Calculated properties

[DFT-r2SCAN] rutile lead dioxide: interband contribution to ε2 at 3 eV = 2.5, interband contribution to ε2 at 5 eV = 5.2
[DFT-r2SCAN] orthorhombic Al₃Cu₃Zr₂Hf (Amm2): interband contribution to ε2 at 0.5 eV = 44, interband contribution to ε2 at 0.75 eV = 47, interband contribution to ε2 at 1 eV = 49, interband contribution to ε2 at 1.25 eV = 37, interband contribution to ε2 at 1.5 eV = 29, interband contribution to ε2 at 2 eV = 23